Computed values

compound & space group & case & method & remark & γ$_{surf}$ [J/m²] \\
\hline
(110) HfZrO$_{4}$ surface & I4$_{1}$/a & thickness t = 3.6 Å & RPBE & doubtful: it includes the strain energy of another functional's geometry & 0.60 \\
CoNiSi2 & Pmn21 & (100) surface, 9.5 Å film & vdW-DF-C09 & doubtful: it includes the strain energy of another functional's geometry & 2.58 \\
(11$\bar{2}$0) L11 PtAg surface & R$\bar{3}$m & thickness t = 8.3 Å & DFT-PBE & doubtful: it includes the strain energy of another functional's geometry & 1.66 \\
(010) SnGe$_{2}$Te$_{3}$ surface & Cm & thickness t = 6.5 Å & DFT-PBE & - & 0.31 \\
IrCoAl2 & P4/mmm & (110) surface, 4.1 Å film & DFT-PBEsol & - & 2.44 \\
(10$\bar{1}$0) CsZrBr$_{3}$ surface & P6$_{3}$/mmc & thickness t = 20.7 Å & WC & doubtful: it includes the strain energy of another functional's geometry & 0.11 \\
(110) B2 HfCo surface & - & thickness t = 11.1 Å & PET-OMat-S (machine-learned potential) & - & 1.52 \\
(010) CrTiZrN$_{3}$ surface & Imm2 & thickness t = 8.8 Å & DFT-r2SCAN & doubtful: it includes the strain energy of another functional's geometry & 1.26 \\
(100) YCrO$_{3}$ surface & Pnma & thickness t = 8.4 Å & DFT-PBE & not the ground state & 1.40 \\
SbPO4 & P21/m & (010) surface, 7.3 Å film & MACE-MPA-0 (machine-learned potential) & doubtful & 0.12 \\
(100) Al$_{2}$SeS surface & Pmn2$_{1}$ & thickness t = 5.6 Å & DFT-PBE & - & 0.61 \\
(110) rutile GeO$_{2}$ surface & - & thickness t = 9.4 Å & r²SCAN+D3(BJ)-ATM & - & 1.43 \\
(110) chalcopyrite BeSnP$_{2}$ surface & - & thickness t = 5.7 Å & BLYP & doubtful: it includes the strain energy of another functional's geometry & 0.72 \\
(100) IrCuAl$_{4}$ surface & I422 & thickness t = 12.1 Å & PET-MAD-S 1.6 (machine-learned potential) & - & 1.80 \\
(11$\bar{2}$0) Pb$_{2}$SnSe$_{3}$ surface & P$\bar{3}$m1 & thickness t = 6.4 Å & DFT-PBEsol & - & 0.56 \\
NiAgCu4 & Cm & (010) surface, 5.5 Å film & MACE-MPA-0 (machine-learned potential) & - & 1.30 \\